DFT results

| crystal | space group | system | method | result |
|---|---|---|---|---|
| gas-phase silylation Ti(N(CH3)2)2Cl2 + Si2H6 → Ti(N(CH3)2)(SiH3)Cl2 + SiH3N(CH3)2 | - | - | ωB97X-D3(BJ) | d(Ti-N) for the reacting bond of reactant 1 1.84 angstrom; Mayer bond order in reactant 1 of the Ti–N bond involved in the reaction 1.15; Hirshfeld partial charge on the Ti atom of the first reactant 0.45 e; length of the reacting Si–Si bond in the second reactant 2.33 angstrom; second-reactant Si–Si Mayer bond order for the bond that reacts 0.95; Hirshfeld partial charge on Si at the reaction site of the second reactant 0.2 e |
| the gas-phase protolysis Ti(NH2)2Cl2 + NH3 → Ti(NH2)3Cl + HCl | - | - | ωB97X-D3(BJ) | length of the newly formed Ti–N bond in the first product 1.87 angstrom; Mayer bond index for the Ti-N bond formed in the first product 1.17; partial atomic charge (Hirshfeld) on Ti in product 1 0.54 e; d(H–Cl) of the new bond in the second product 1.28 angstrom; MBO(H–Cl) for the new bond in the second product 0.99 |
| cubic Rh (rhodium) | Fm3̄m | interstitial N paired with Ti substituting for Rh, 108-site supercell | r²SCAN | Ti–N interatomic distance (most energetically favourable geometry identified) 2.03 angstrom |